DFT results

| Compound | System | Functional | Remark | Result |
|---|---|---|---|---|
| aqueous Si-O scission with H3PO4 as the etching species (SiF3-OSi(OH)F2 cluster for SiO2) | 3 further explicit waters, etchant at 1 mol/L, associative path | LC-ωPBE-D3(BJ)/SMD//B3LYP-D4 | this method missed its lab check | Gibbs energy of the second intermediate relative to the separated reactants (adduct, 25 °C) 2.0 kJ/mol; Gibbs energy of the product complex relative to the separated reactants (25 °C) 16.1 kJ/mol |
| Si-N cleavage reaction in silicon nitride wet etching by aqueous HF2⁻ (model cluster Si(NHSiH3)2(OH)-NHSiH3) | 3 further explicit waters, etchant at 1 mol/L, associative path | PBE0-D3(BJ)/SMD//B3LYP-D4 | this method missed its lab check | Gibbs energy of the second intermediate relative to the separated reactants (adduct, 25 °C) 9.1 kJ/mol; Gibbs energy of the third intermediate relative to the separated reactants (adduct, 25 °C) 6.4 kJ/mol |
| aqueous Ga-Sb scission with HF as the etching species (Ga(OH)2(H2O)-SbH2 cluster for GaSb) | 3 further explicit waters, etchant at 1 mol/L, a path on which the metal first binds the new group | LC-ωPBE-D3(BJ)/SMD//B3LYP-D4 | this method missed its lab check; includes the metal's uptake of water; the metal may hold too few waters | Gibbs energy of the second intermediate relative to the separated reactants (with the bond broken and a new group other than water on the metal, 25 °C) 63.4 kJ/mol |
| neutral aqueous hydrolysis of Si(OH)2F–OSiH3 (a cluster mimicking SiO2) at the Si–O bond | 1 further explicit water, in pure water, associative path | PBE0-D3(BJ)/SMD//B3LYP-D4 | this method missed its lab check; a structure keeps a stray imaginary mode | Gibbs energy of the second intermediate relative to the separated reactants (adduct, 25 °C) 55.4 kJ/mol |